MoOCl$_3$(ads) → MoOCl$_2$(ads) + Cl(ads) on Mo$_3$Si(110) (Si termination, Si precoverage 17.7 nm⁻²), periodic surface cell of 1.35 square nanometres by RPBE//rev-vdW-DF2 (remark: the surface itself rearranges; the layer rearranges into a higher form than its reference, and a lower one may exist; the search may have missed a lower arrangement of the layer; only an estimate, as no saddle converged) → reverse reaction barrier with respect to separately adsorbed products 0.86 eV, E$_a$,app (from the gas-phase reactant) -0.95 eV, change in apparent activation energy relative to the clean surface, both measured from the gas phase 0.43 eV